Simulation summary

With r2SCAN, we obtain for Cs4BaI6 in I4/mmm an enthalpy of formation of -1.82 eV per atom.
Calculations on Al2 Na2 O7 Sb2 in P-3m1 with r2SCAN+rVV10 yield a net spin moment of 0.00 μB/atom.
With r2SCAN, we obtain for sodium scandium tetrafluoride in I41/a an enthalpy of formation of -3.82 eV per atom.
With PBE, we obtain for Cd2 Li1 Mg1 in I4/mmm a net spin moment of 0.00 μB/atom.
With r2SCAN, of the electrons alone, we obtain for chalcopyrite BeCN2 in I-42d an index of refraction (n) of 2.144 and a birefringence magnitude of 0.030.
Calculations on Hf1 Li2 P2 in P-3m1 with r2SCAN+rVV10 yield a net spin moment of 0.00 μB/atom.
Calculations on Co1 H6 Mg1 Na1 in F-43m with HSE06 yield a calculated bandgap energy of 3.73 eV.
Calculations on Ce1 Co1 Si3 in I4mm with r2SCAN yield an atomic volume of 16.0 Å³ per atom.
With HSE06, we obtain for tin(II) phosphite in Cc a calculated bandgap energy of 4.41 eV.
With r2SCAN, we obtain for Cd2 Hg2 Na11 in C222 a spectral width of the hyperbolic region of 0.00 eV, a C* of 7, a CIELAB lightness of 92, a red–green coordinate a* of -1, a b* of 7 and a lowest plasma energy Ep over electric-field directions of 3.86 eV.
With r2SCAN, we obtain for tritin tetroxide in Pccn a ρ of 5.63 g/cm^3, a decomposition energy (negative if stable) of 24 meV per atom and a cohesive energy (E_coh) of 4.60 eV per atom.
With Boltzmann equation in r2SCAN, we obtain for α-sodium alanate (temperature: 300) a r²SCAN-calculated mean κph at room temperature of 2.9 W/mK, a lowest directional κL at room temperature (r2SCAN, phonon BTE) of 2.44 W/mK, a ratio of largest to smallest principal lattice thermal conductivity at room temperature from the phonon Boltzmann equation at the r²SCAN level of 1.25, an average phonon broadening relative to mode frequency at room temperature from the BTE with the r2SCAN functional of 2.9 % and a ratio of coherence conductivity κc to total lattice thermal conductivity κL at room temperature (BTE with the r2SCAN functional) of 12 %.
With r2SCAN, we obtain for LiPtSb in F-43m a spectral width of the hyperbolic region of 0.00 eV, a C* of 30, a CIELAB lightness of 89, a red–green coordinate a* of -1, a b* of 30 and a lowest plasma energy Ep over electric-field directions of 7.18 eV.
With r2SCAN+rVV10, we obtain for Bi2 Cu2 Hg1 S5 in R3m a calculated minimum direct energy gap of 0.26 eV.
Calculations on Cs6 Pb8 Pt1 in R-3 with r2SCAN+rVV10 yield an enthalpy of formation of -0.29 eV per atom.
Calculations on Cl2 Sn1 Zr1 in P-3m1 with r2SCAN+rVV10 yield a ρ of 4.85 g/cm^3, a cohesive energy (E_coh) of 4.44 eV per atom and a DOS(EF) of 0.248 per eV per atom.
Calculations on Ca2BiVO6 in Cmc21 with r2SCAN yield a maximum thickness-extensional electromechanical coupling k_t² of 0.0 %, a maximum longitudinal piezoelectric coefficient d33 of 1.8 pC/N, a maximum longitudinal piezoelectric stress coefficient of 0.11 C m⁻², a max. clamped-film piezoelectric constant e31,f of 0.49 C m⁻², a maximum longitudinal piezoelectric voltage coefficient of 12.4 mV m/N and a (e31,f²/ε)_max of 1.7 GPa.
With r2SCAN+rVV10, we obtain for α-thorium tetrachloride a calculated EP at the smallest direct gap of 0.00 eV.
With r2SCAN, we obtain for CsZn4Sb3 in R-3m an atomic volume of 28.4 Å³ per atom.
With r2SCAN, we obtain for HgMo6S8 in R-3 a calculated bandgap energy of 0.00 eV.
Calculations on PdPtSn4 in P4/mmm with r2SCAN yield an atomic volume of 22.6 Å³ per atom.
With HSE06, we obtain for Au1 Br1 Cl2 in C2/m a calculated bandgap energy of 1.92 eV.
With r2SCAN, we obtain for TiTc2Si in Fm-3m an atomic volume of 13.7 Å³ per atom.
Calculations on Ca1 O9 Sr4 in I4/mmm with HSE06 yield an atomic volume of 14.1 Å³ per atom.
Calculations on Fe1 S1 Se1 in P213 with r2SCAN yield an electronic dielectric constant of 16.52, a lowest optical phonon frequency of 173 cm^-1, a highest zone-centre phonon wavenumber with the longitudinal-optical (LO) correction of 407 cm^-1, a largest principal refractive index of 4.06 and an average transverse effective charge of iron of -3.71 e.
Calculations on hafnium titanate in P2/c with r2SCAN yield an electronic dielectric constant of 5.39, a frequency of the softest optical mode at the Brillouin-zone center of 96 cm^-1, a highest zone-centre phonon wavenumber with the longitudinal-optical (LO) correction of 817 cm^-1 and an average polar-mode frequency ⟨ω⟩ of 148 cm^-1.
With r2SCAN, we obtain for Ge1 Lu1 Zr1 in I4/mmm an atomic volume of 21.8 Å³ per atom.
With r2SCAN, we obtain for C1 Ca3 Cl1 in P3m1 (remark: the magnetic order is undecided) a maximum magnetic moment on an individual atom of 0.63 μB and a magnitude of the spin polarisation of the Fermi-level density of states of 55 %.
With r2SCAN, we obtain for Li1 Pt2 Ti1 in Fm-3m an atomic volume of 14.3 Å³ per atom.
Calculations on Ge1 P1 Th2 in R-3m with PBEsol yield a ρ of 9.11 g/cm^3 and a DOS(EF) of 0.51 per eV per atom.
With r2SCAN, we obtain for MoNi2B in Pnma an enthalpy of formation of -0.23 eV per atom.
Calculations on SrPd2Ga3 in P6/mmm with r2SCAN+rVV10 yield an atomic volume of 18.4 Å³ per atom.